Relaxed structures from a DFT study of cyclo[C(O)CCH2CH2CHCCH2CH2] adsorbed on Pt(111)

They can include metastable forms and reference structures, such as a clean host or a free molecule. Learned potentials proposed many of the starting structures, and made any amorphous part.

A slab (C8H9OPt76), relaxed in rev-vdW-DF2 with the first 38 atoms held:
94
Lattice="12.1874 0 0 -6.0937 10.5546 0 0 0 25" pbc="T T F"
Pt 0 0 6
Pt 4.811 0.555 6
Pt 9.622 1.111 6
Pt 2.245 1.667 6
Pt 7.056 2.222 6
Pt -0.321 2.777 6
Pt 4.49 3.333 6
Pt 9.301 3.889 6
Pt 1.924 4.444 6
Pt 6.735 5 6
Pt -0.641 5.555 6
Pt 4.169 6.111 6
Pt -3.207 6.666 6
Pt 1.604 7.222 6
Pt 6.414 7.777 6
Pt -0.962 8.333 6
Pt 3.849 8.888 6
Pt -3.528 9.444 6
Pt 1.283 9.999 6
Pt 3.207 0.37 8.283
Pt 8.018 0.926 8.283
Pt 0.641 1.481 8.283
Pt 5.452 2.037 8.283
Pt 10.263 2.592 8.283
Pt 2.886 3.148 8.283
Pt 7.697 3.703 8.283
Pt 0.321 4.259 8.283
Pt 5.132 4.814 8.283
Pt -2.245 5.37 8.283
Pt 2.566 5.925 8.283
Pt 7.377 6.481 8.283
Pt 0 7.036 8.283
Pt 4.811 7.592 8.283
Pt -2.566 8.147 8.283
Pt 2.245 8.703 8.283
Pt -5.132 9.258 8.283
Pt -0.321 9.814 8.283
Pt 4.49 10.369 8.283
Pt 1.599 0.171 10.531
Pt 8.676 2.395 10.545
Pt 1.271 2.924 10.536
Pt 6.09 3.526 10.505
Pt -1.277 4.069 10.532
Pt 3.524 4.604 10.522
Pt 8.363 5.196 10.537
Pt 0.966 5.716 10.514
Pt 5.783 6.297 10.529
Pt 3.222 7.411 10.545
Pt -4.145 7.965 10.53
Pt 5.446 9.066 10.548
Pt 6.42 0.722 10.57
Pt 11.171 1.27 10.601
Pt 3.867 1.81 10.572
Pt -1.562 6.89 10.588
Pt 0.654 8.537 10.609
Pt -1.902 9.627 10.58
Pt 2.859 10.18 10.605
Pt 7.038 2.333 12.726
Pt 0.044 0.003 12.837
Pt 2.244 1.655 12.843
Pt -0.334 2.744 12.843
Pt 4.483 3.341 12.835
Pt 9.325 3.905 12.825
Pt 1.933 4.389 12.826
Pt 6.761 5.034 12.827
Pt -0.631 5.507 12.835
Pt 4.202 6.054 12.815
Pt -3.173 6.673 12.846
Pt 1.636 7.089 12.776
Pt 6.481 7.758 12.822
Pt 3.955 8.82 12.845
Pt -3.513 9.442 12.835
Pt 4.805 0.618 12.962
Pt 9.589 1.07 13.03
Pt -0.964 8.281 13.016
Pt 1.278 9.892 13.024
C 8.416 0.348 14.58
C -0.07 9.28 14.55
H 7.546 2.302 14.833
O 3.675 8.912 14.946
C -0.77 10.544 14.895
H 0.899 7.485 15.253
C 2.703 9.664 15.268
C 7.567 1.333 15.387
H -1.752 10.344 15.364
C 0.562 8.451 15.667
C 6.099 0.982 15.766
H 5.532 1.925 15.805
H 8.118 1.583 16.315
C 1.796 9.121 16.348
H -0.213 8.231 16.425
H 6.067 0.578 16.795
H 2.35 8.35 16.901
H 1.492 9.904 17.053

A slab (C8H9OPt76), relaxed in rev-vdW-DF2 with the first 38 atoms held:
94
Lattice="12.1874 0 0 -6.0937 10.5546 0 0 0 25" pbc="T T F"
Pt 0 0 6
Pt 4.811 0.555 6
Pt 9.622 1.111 6
Pt 2.245 1.667 6
Pt 7.056 2.222 6
Pt -0.321 2.777 6
Pt 4.49 3.333 6
Pt 9.301 3.889 6
Pt 1.924 4.444 6
Pt 6.735 5 6
Pt -0.641 5.555 6
Pt 4.169 6.111 6
Pt -3.207 6.666 6
Pt 1.604 7.222 6
Pt 6.414 7.777 6
Pt -0.962 8.333 6
Pt 3.849 8.888 6
Pt -3.528 9.444 6
Pt 1.283 9.999 6
Pt 3.207 0.37 8.283
Pt 8.018 0.926 8.283
Pt 0.641 1.481 8.283
Pt 5.452 2.037 8.283
Pt 10.263 2.592 8.283
Pt 2.886 3.148 8.283
Pt 7.697 3.703 8.283
Pt 0.321 4.259 8.283
Pt 5.132 4.814 8.283
Pt -2.245 5.37 8.283
Pt 2.566 5.925 8.283
Pt 7.377 6.481 8.283
Pt 0 7.036 8.283
Pt 4.811 7.592 8.283
Pt -2.566 8.147 8.283
Pt 2.245 8.703 8.283
Pt -5.132 9.258 8.283
Pt -0.321 9.814 8.283
Pt 4.49 10.369 8.283
Pt 6.419 0.741 10.518
Pt 11.246 1.308 10.538
Pt 8.664 2.413 10.526
Pt -1.293 4.071 10.54
Pt -1.619 6.822 10.536
Pt 3.207 7.42 10.509
Pt -4.163 7.966 10.534
Pt 0.638 8.503 10.526
Pt 5.477 9.095 10.538
Pt -1.924 9.614 10.518
Pt 2.894 10.195 10.528
Pt 1.642 0.235 10.586
Pt 3.862 1.882 10.6
Pt 1.304 2.97 10.586
Pt 6.063 3.525 10.604
Pt 3.528 4.623 10.572
Pt 8.281 5.165 10.604
Pt 0.976 5.707 10.578
Pt 5.789 6.291 10.552
Pt 4.141 6.249 12.736
Pt 0.041 0.043 12.844
Pt 4.857 0.461 12.774
Pt 9.657 1.125 12.83
Pt 7.117 2.17 12.794
Pt -0.312 2.796 12.835
Pt -0.659 5.561 12.844
Pt -3.238 6.641 12.845
Pt 1.582 7.256 12.834
Pt 6.439 7.816 12.821
Pt -0.962 8.299 12.822
Pt 3.872 8.959 12.823
Pt -3.513 9.422 12.836
Pt 1.313 9.986 12.823
Pt 9.309 3.89 12.852
Pt 2.288 1.649 13.011
Pt 4.517 3.281 13.032
Pt 1.912 4.518 12.977
Pt 6.699 4.959 13.076
C 3.203 2.644 14.555
C 5.455 4.284 14.599
H 4.431 6.246 14.689
C 2.446 3.876 14.906
H 5.85 1.306 15.11
C 4.596 5.317 15.319
H 1.473 3.634 15.373
H 3.608 0.792 15.578
C 3.84 1.861 15.703
C 6.028 3.337 15.653
C 3.215 4.843 15.811
C 5.376 1.976 15.858
H 2.594 5.731 16.006
H 5.183 5.711 16.17
O 6.956 3.71 16.35
H 3.354 2.183 16.64
H 5.685 1.611 16.849
H 3.341 4.336 16.787
